{"compound": "InS", "space_group": "R3m", "method": "PBE+D3(BJ)", "lattice constant a [Å]": 3.880, "c [Å]": 24.09}
{"compound": "FKNb4O5", "space_group": "P4/mmm", "system": "B substitutional on O (B(O)) (4-fold site), 1 in 15", "method": "DFT (PBEsol)", "density of electronic states g(E) within roughly 0.4 eV on either side of the Fermi level [states/eV per atom]": 0.335}
{"compound": "GeMoSi", "space_group": "Pmn2_1", "system": "(100)-oriented surface, 6.8 Å film", "method": "DFT (r2SCAN)", "density of electronic states g(E) within roughly 0.2 eV on either side of the Fermi level [states/eV per atom]": 0.326}
{"compound": "Ba4O12Ti3Zr", "space_group": "Im-3m", "method": "PET-MAD-S 1.6+D3(BJ) (machine-learned potential)", "mean atomic volume [Å³ per atom]": 13.1}
{"compound": "alpha-quartz SiO2", "space_group": "P3221", "system": "(0001) surface, 7.3 Å film", "method": "WC", "remark": "doubtful: it includes the strain energy of another functional's geometry", "surface energy [J/m2]": 2.41, "lab value": "SiO2 (quartz, P3121): mean surface energy = 0.78 J/m² (powder)"}
{"compound": "CdHg2S4Zn", "space_group": "Cm", "system": "(010)-oriented surface, 6.2 Å film", "method": "DFT (PBE)", "IP [eV]": 5.80}
{"compound": "S2Se2VW", "space_group": "P3m1", "system": "P substitutional on S (P(S)) (next to 3 V), 12.5% P", "method": "r2SCAN+D3(BJ)", "density of electronic states g(E) within roughly 0.4 eV on either side of the Fermi level [states/eV per atom]": 0.167, "spin polarization near the Fermi level [%]": 19.03, "total magnetic moment per cell [μ_B]": 3.188, "largest local magnetic moment (spin contribution) [μ_B]": 1.097}
{"compound": "AuKS", "space_group": "Cmcm", "system": "P substitutional on S (P(S)), 1 in 8", "method": "DFT (r2SCAN)", "total magnetic moment per cell [μ_B]": 1, "largest local magnetic moment (spin contribution) [μ_B]": 0.297}